First-principles data

Within PBE+D3(BJ), vanadium incorporated on the Mo sublattice (site 2 of 2) in monoclinic MoS2Se2W in No. 6 (1 out of 4) is found to have a lattice constant a of 5.565 Å, a lattice constant b of 3.218 Å, a c-axis length of 12.32 Å, a mean dopant-site bond length (CN = 6) of 2.414 Å and a change in average atomic volume of -1.037 %. A (0001) slab of trigonal Co2Mn in No. 164 (6.0 Å thin film) was studied in GGA-PBEsol (remark: doubtful), where its surface energy equals 2.52 J/m². A (100) slab of rutile O2Sn in No. 136 (7.2 Å thin film) was studied in HSE06@PBE, where its theoretical Eg (direct) equals 3.320 eV. Experiment gives O2Sn (P42/mnm) a band gap of 3.7 eV (n-type). A (11-20) slab of hexagonal La2O2S (6.1 Å thin film) was studied in PBE0@PBE, where its IP equals 5.09 eV.